Formula; Space group; Functional; Result
neodymium bismuth nitride Nd2BiN; P4/nmm, No. 129; r²SCAN+rVV10; cell volume per atom 25.9 A^3/atom
indium chromium fluoride InCrF3; C2/m, No. 12; r²SCAN+U+rVV10; ΔE_f -2.26 eV atom⁻¹